DFT results

* a Si dangling bond (backed by two Si and one O) with added H near the interface of Al2O3 on Si(001), 0.6 Å into the Si from interface 1, the upper (001) face of Si against Al2O3: r²SCAN (remark: one site in one model; a lower structure may be missing; the same calculation in HSE06 missed its lab check) energy released on trapping interstitial hydrogen from 7.9 Å inside the silicon (positive if bound, Fermi energy at the silicon valence band top) 1.85 eV, binding energy Eb vs. H_i located 7.9 Å into the Si (EF at mid-gap of Si, positive = bound) 2.56 eV, Eb (relative to H_i at 7.9 Å depth in Si, EF = EC of Si, positive if bound) 2.44 eV